Calculated properties

Within r2SCAN ΔSCF on r2SCAN+rVV10 geometries, a Si atom (bonded to 3 C and Cl) of intact adsorbed SiMe3Cl on clean TiN(100) surface (adsorbate coverage of 0.86 per nm²) (remark: not checked against measurements; at best metastable, as a reacted form is lower) is found to have an initial-state part of the Si 2p3/2 shift (relative to Si bonded to 3 C and Cl in gaseous SiMe3Cl, after adding the adsorbate-free surface's work function) of 0.64 eV.

A surface Si atom (bonded to 3 Si; 0.7 Å below the surface's top heavy atom; one of 4 alike) of bare Si(100) p(2×2) surface with tilted dimers was studied in r2SCAN ΔSCF on r2SCAN+rVV10 geometries, where its Si 2p3/2 BE shift from the substrate line (initial-state part only) equals 0.54 eV.

Within r2SCAN ΔSCF on r2SCAN+rVV10 geometries, a Si atom (bonded to 2 N and 2 C) of intact adsorbed SiMe2(NMe2)2 on bare W(110) slab (adsorbate coverage of 0.88 per nm²) (remark: not checked against measurements; at best metastable, as a reacted form is lower) is found to have an initial-state part of the Si 2p3/2 shift (relative to Si bonded to 2 N and 2 C in gaseous SiMe2(NMe2)2, after adding the adsorbate-free surface's work function) of 3.00 eV.

A Si atom (bonded to N and 3 C) of intact adsorbed SiMe3(NEt2) on Ru(0001) with one hcp-bound O atom per four top-layer Ru atoms (2×2 periodicity) (adsorbate coverage of 0.99 per nm²) was studied in r2SCAN ΔSCF on r2SCAN+rVV10 geometries (remark: not checked against measurements), where its initial-state part of the Si 2p3/2 shift (relative to Si bonded to N and 3 C in gaseous SiMe3(NEt2), after adding the adsorbate-free surface's work function) equals 1.45 eV.

A Si atom (bonded to O and 3 C) of intact adsorbed SiMe3(OH) on clean RuAl(110) surface (adsorbate coverage of 1.00 per nm²) was studied in r2SCAN ΔSCF on r2SCAN+rVV10 geometries (remark: not checked against measurements), where its initial-state part of the Si 2p3/2 shift (relative to Si bonded to O and 3 C in gaseous SiMe3(OH), after adding the adsorbate-free surface's work function) equals 1.48 eV.

Within r2SCAN ΔSCF on r2SCAN+rVV10 geometries, a Si atom (bonded to 2 N and 2 C) of intact adsorbed SiMe2(NMe2)2 on Ir(111) slab with a p(2×2) array of O adatoms in threefold fcc positions (¼ monolayer) (adsorbate coverage of 0.98 per nm²) (remark: not checked against measurements) is found to have an initial-state part of the Si 2p3/2 shift (relative to Si bonded to 2 N and 2 C in gaseous SiMe2(NMe2)2, after adding the adsorbate-free surface's work function) of 2.37 eV.

Within r2SCAN ΔSCF on r2SCAN+rVV10 geometries, a Si atom (bonded to 4 O) of intact adsorbed Si(OEt)4 on bare Rh(111) (coverage 1.01 per nm²) (remark: not checked against measurements) is found to have an initial-state part of the Si 2p3/2 shift (relative to Si bonded to 4 O in gaseous Si(OEt)4, after adding the adsorbate-free surface's work function) of 2.72 eV.

A Si atom (bonded to O and 3 C) of intact adsorbed SiMe3(OMe) on bare CoSi2(111), ending in a Si-Co-Si trilayer (coverage 0.91 per nm²) was studied in r2SCAN ΔSCF on r2SCAN+rVV10 geometries (remark: not checked against measurements), where its initial-state part of the Si 2p3/2 shift (relative to Si bonded to O and 3 C in gaseous SiMe3(OMe), after adding the adsorbate-free surface's work function) equals 2.25 eV.